With HSE06, we obtain for monoclinic KSnCl3 (#11) a computed minimum vertical gap between the valence and conduction bands of 3.69 eV.